DFT results

m-HfO₂, point defect Cu_Hf, spin state with total moment 2 μB for defect charge -1 and 1 μB for defect charge -2, metastable form of the defect at charge -2; HSE06 (remark: the spin is unsure; such barriers missed their lab check, and real ones can be far lower); nonradiative electron capture barrier in the Marcus approximation, charge state -1 before capture: 2.49 eV
diamond cubic Si, Zn_Si-Liᵢ associate, total magnetic moment 1 μB for q = 0 and 0 μB for q = -1; HISS (remark: the carrier changes its orbital on the way; such barriers missed their lab check, and real ones can be far lower); nonradiative electron capture barrier in the Marcus approximation, charge state 0 before capture: 1.04 eV; E_b (Marcus), hole capture, q = -1: 0.05 eV
low quartz (SiO₂), point defect Hᵢ, total magnetic moment 0 μB for q = +1 and 1 μB for q = 0; DD-r2SCAN (remark: one charge is never the lowest (negative U); one vibration describes it poorly; other motions may carry the capture; from an extrapolated curve; such barriers missed their lab check, and real ones can be far lower); E_b (Marcus), hole capture, q = 0: 0.21 eV